[HSE06] kieserite-type CoSeO4·H2O: calculated least direct gap = 4.44 eV
[HSE06] MnPdBr6 (C2/m): calculated least direct gap = 1.06 eV
[HSE06] LiSnAsF6 (P3): calculated least direct gap = 5.35 eV, calculated band gap with spin-orbit coupling = 5.17 eV, calculated least direct gap with spin-orbit coupling = 5.33 eV
[HSE06] tetragonal silver beryllium chloride AgBeCl4 (I-4): calculated least direct gap = 1.58 eV